With r²SCAN ΔSCF on r²SCAN+rVV10 geometries, we obtain for a C atom (in C5H2F6O2; bonded to 3 F and C; one of 2 alike) of reacted hexafluoroacetylacetone (enol) (inserted into a surface Si-Si bond) on Si(100)-(2×1), with one OH and one H on each dimer, and every OH on the same side of the row (coverage 0.85 per nm²) (remark: not checked against measurements; other products may be lower; less sure, as electrons probably drifted into a level that the hole pulls down) a C 1s core-level shift with respect to the C atom of gaseous hexafluoroacetylacetone that is bonded to 3 F and C and lies 1.34, 1.34, 1.34 and 1.52 Å from its heavy neighbours of -2.76 eV and a final-state (screening) part of the C 1s shift (relative to C bonded to 3 F and C in gaseous Hhfac, 1.34, 1.34, 1.34 and 1.52 Å from its heavy neighbours) of -1.81 eV.

With r²SCAN+rVV10, we obtain for the band of the antisymmetric C-H stretch of CH3 bonded to N (the higher in wavenumber of 2 such; one mode per cell) at the reacting site after the step SiMe3(NMe2) → SiMe3* + NMe2* on bare (-111) surface of monoclinic HfO2 (in-plane cell area of 1.3 nm²) (remark: not checked against measurements; the product may have lower forms) a per-cell infrared absorption intensity for light polarized normal to the surface of 4.3 km/mol.

Calculations on Cu2HfIn in Fm-3m with r2SCAN (remark: not checked against measurements) yield a product of bulk resistivity and electron mean free path, ρ₀λ, for constant mean free path of 12.6 ×10⁻¹⁶ Ω m².

With PBE0-D3(BJ), we obtain for the gas-phase reaction PCl2I → PCl2 + I an initial-state P-I bond length for the ligand that is lost of 2.451 Å, a total Mayer-Wiberg bond order to the leaving ligand of 0.99, a relaxed force constant of the cleaved bond, before cleavage of 158 N/m, a Bader fragment charge of the leaving ligand before dissociation of -0.14 e and a ΔE_elec for dissociation into unrelaxed fragments of 220 kJ mol⁻¹.

With r²SCAN (VASP), we obtain for P on Si's site at the double Shockley stacking fault (6,2) on (0001) in SiC in P63mc (4H polytype, Zhdanov numbers counted towards the Si face, charge +1) a net atomic charge of P from Bader analysis, site nearest the fault plane of 2.1 e, a minimum P–C separation for the site nearest the fault plane of 1.819 Å, an off-site shift Δr(P) at the site closest to the fault of 0.00 Å, a QTAIM charge of P at a site remote from the fault of 2.2 e, a smallest phosphorus–carbon separation well away from the fault of 1.817 Å and a P off-site displacement (far from the fault plane) of 0.00 Å.

Calculations on the product complex of the gas-phase ligand exchange Rh(hfac)(CO)2 + AlH3 → RhH(CO)2 + AlH2(hfac) (singlet; hfac: hexafluoroacetylacetonate) with ωB97X-D3(BJ) yield an interatomic distance R(Rh-O) for the bond cleaved during the reaction of 3.34 Å, a Rh-O Mayer bond order (bond broken by the reaction) of 0.00, an interatomic distance R(Al-H) for the bond cleaved during the reaction of 1.94 Å, an Al-H Mayer bond order (bond broken by the reaction) of 0.31, a Rh–H distance (bond formed in the reaction) of 1.64 Å and a MBO of the Rh–H bond that forms in the reaction of 0.61.

With ωB97X-D3(BJ), we obtain for gaseous SnCl2(CO)⁻ (doublet, in loosely held pieces, anion of: carbonyldichlorotin) a shortest Sn–Cl distance of 2.484 Å and a Sn–C interatomic distance of 4.040 Å.

With RPBE//r²SCAN+rVV10, we obtain for the etch step Cl2(g) → Cl (on 1 O and 1 Zr) + Cl (on 2 Zr) (Cl2 breaking its Cl-Cl bond) on bare m-ZrO2(-111) surface (surface area of 1.33 nm² per cell) (remark: not checked against measurements) an adsorption energy of the unreacted molecule (negative = exothermic) of -0.03 eV and a reaction energy with the separated reactants as the zero of energy of -0.17 eV.

Calculations on the aqueous cleavage of the Si-Si bond of Si(OH)-Si at a corner of a ten-atom cage cut from silicon and capped with H, as on a (111) face (a cluster model of silicon) by HF (3 extra explicit H2O, [etchant] = 1 M, associative pathway) with ωB97M-V/SMD//B3LYP-D4 (remark: this method missed its lab check; no saddle was found, so a constrained structure stands in for it) yield an electronic energy of TS2 (Si–Si bond cleavage) relative to separated reactants of 35.0 kJ mol⁻¹.

With transition-state theory on r²SCAN+rVV10, we obtain for the reaction C3H9Si* + H2O → C3H10Si + OH* at a full inhibitor layer of chlorotrimethylsilane (bound by SiMe3Cl → SiC3H9* + Cl*; 2.0 per nm²) on clean (110) facet of W (lateral cell area 1.48 nm², under 10 Pa of gas) (remark: this method missed its lab check on layers' densities and losses; includes a rearrangement of the surface; the adsorbed product is no minimum; the products lie above the transition state) a log10 of the site-normalized net reaction rate in s⁻¹ at 150 °C, with competing channels neglected of -8.9, a log10 of the site-normalized net reaction rate in s⁻¹ at 250 °C, with competing channels neglected of -3.6, a log10 of the site-normalized net reaction rate in s⁻¹ at 350 °C, with competing channels neglected of -0.1 and a log10 of the site-normalized net reaction rate in s⁻¹ at 450 °C, with competing channels neglected of 2.4.

With rev-vdW-DF2, we obtain for the reaction N2H4* + Cl* → NH2NH* + HCl* on Mo(321) (remark: not checked against measurements) a ΔE of reaction with adsorbates at infinite separation of 1.64 eV.

Calculations on an O atom (bonded to 3 In and 1 Ga; 3.97 Å from the defect) at interstitial H (charge -1; as a hydroxyl; nearest metals In at 2.4 Å, In at 2.5 Å, In at 2.6 Å, Ga at 2.8 Å and In at 3.1 Å) in amorphous In-Ga oxide (In:Ga = 2:1) with r2SCAN (remark: not checked against measurements; a learned potential made the glass; the structure isn't a minimum in HSE06; it may ionize in a larger cell; metals trap two of the electrons, and in HSE06 such forms are almost never as stable as charge +1; without the cell's charged background, about 0.2 eV higher per unit of positive charge; with the core hole its sign may differ) yield an O 1s XPS binding energy shift (initial-state approximation) referenced to the mean of all O sites in the defect-free film of 0.47 eV and an initial-state O 1s core-level binding energy shift relative to the same atom in the defect-free structure of 0.02 eV.